First-principles data

## a-InGaZnO4 (low density, 5.24 g/cc), O atom (bonded to 1 In and 2 Zn; 3.92 Å from the defect) at interstitial H (charge +1; as a hydroxyl; nearest metals In at 2.6 Å, In at 2.7 Å, In at 2.7 Å, Zn at 2.7 Å and Zn at 3.6 Å)
LAK on r²SCAN geometries results
remark: such values missed their lab check; a learned potential made the glass
C_Q (e²qQ/h) of ¹⁷O: -4.34 MHz